Calculated properties

formula & system & theory & remark & result \\
\hline
amorphous In-Ga-Zn oxide (In:Ga:Zn = 1:1:2) & O atom (of those within 4 Å) whose 1s level changes most at an O vacancy holding one H (charge -1; with two electrons trapped on metals) & HSE06 on r²SCAN geometries & such values missed their lab check; a learned potential made the glass; most sites may ionize in a larger cell; some sites include a lasting rearrangement of the glass; most sites are probably less stable than at charge +1 & unsigned ¹⁷O QCC (C_Q), avg. of 29 sites 3.69 MHz; smallest magnitude of C_Q = e²qQ/h for ¹⁷O among 29 sites 1.21 MHz; largest absolute ¹⁷O quadrupole coupling constant C_Q among 29 sites 5.60 MHz; 1σ scatter of absolute ¹⁷O C_Q values over 29 sites 1.29 MHz; 3-site mean of the magnitude of C_Q = eQV_zz/h for O-17 bound to 1 Ga and 2 Zn 4.05 MHz; 3-site mean of the magnitude of C_Q = eQV_zz/h for O-17 bound to 1 Ga and 3 Zn 2.85 MHz \\
low-density amorphous InGaZnO4 (5.24 g/cm³) & hydroxyl's O at interstitial H (charge -1; with two electrons trapped on metals) & HSE06 on r²SCAN geometries & such values missed their lab check; a learned potential made the glass; some sites may ionize in a larger cell; some sites aren't minima in HSE06; most sites include a lasting rearrangement of the glass; most sites are probably less stable than at charge +1 & 7-site mean of the magnitude of C_Q = eQV_zz/h for O-17 bound to 1 In and 1 Zn 6.64 MHz; 4-site mean of the magnitude of C_Q = eQV_zz/h for O-17 bound to 1 In and 2 Zn 5.99 MHz \\
amorphous indium zinc oxide with an atomic In:Zn ratio of 1:5 & O atom (of those within 4 Å) whose 1s level changes most at an O vacancy (charge +2) & DFT (r2SCAN) & such values missed their lab check; a learned potential made the glass; some sites aren't minima in HSE06; some sites include a lasting rearrangement of the glass & magnitude of the ¹⁷O quadrupole coupling constant C_Q (e²qQ/h), mean of 9 sites bonded to 4 Zn 2.06 MHz \\
amorphous gallium zinc oxide with an atomic Ga:Zn ratio of 2:1 & hydroxyl's O at interstitial H (charge +1) & LAK on r²SCAN geometries & such values missed their lab check; a learned potential made the glass; some sites include a lasting rearrangement of the glass & unsigned ¹⁷O QCC (C_Q), avg. of 32 sites 5.98 MHz; smallest magnitude of C_Q = e²qQ/h for ¹⁷O among 32 sites 3.66 MHz; largest absolute ¹⁷O quadrupole coupling constant C_Q among 32 sites 7.48 MHz; 1σ scatter of absolute ¹⁷O C_Q values over 32 sites 0.82 MHz; magnitude of the ¹⁷O quadrupole coupling constant C_Q (e²qQ/h), mean of 12 sites bonded to 2 Ga 6.32 MHz; 10-site mean of the magnitude of C_Q = eQV_zz/h for O-17 bound to 1 Ga and 1 Zn 6.30 MHz \\
amorphous InGaZnO_x (In/Ga/Zn molar ratio 2/1/2) & O atom (of those within 4 Å) whose 1s level changes most at an O vacancy holding two H (charge 0) & DFT (r2SCAN) & such values missed their lab check; a learned potential made the glass; some sites include a lasting rearrangement of the glass & unsigned ¹⁷O QCC (C_Q), avg. of 7 sites 3.00 MHz; smallest magnitude of C_Q = e²qQ/h for ¹⁷O among 7 sites 2.23 MHz; largest absolute ¹⁷O quadrupole coupling constant C_Q among 7 sites 3.69 MHz; 1σ scatter of absolute ¹⁷O C_Q values over 7 sites 0.51 MHz \\
amorphous InGaZnO_x (In/Ga/Zn molar ratio 1/1/4) & O atom (of those within 4 Å) whose 1s level changes most at an O vacancy (charge 0) & HSE06 on r²SCAN geometries & such values missed their lab check; a learned potential made the glass; some sites may ionize in a larger cell; some sites include a lasting rearrangement of the glass & unsigned ¹⁷O QCC (C_Q), avg. of 25 sites 2.99 MHz; smallest magnitude of C_Q = e²qQ/h for ¹⁷O among 25 sites 1.04 MHz; largest absolute ¹⁷O quadrupole coupling constant C_Q among 25 sites 5.67 MHz; 1σ scatter of absolute ¹⁷O C_Q values over 25 sites 1.23 MHz; 5-site mean of the magnitude of C_Q = eQV_zz/h for O-17 bound to 1 Ga and 3 Zn 2.36 MHz; 3-site mean of the magnitude of C_Q = eQV_zz/h for O-17 bound to 2 In and 2 Zn 2.66 MHz \\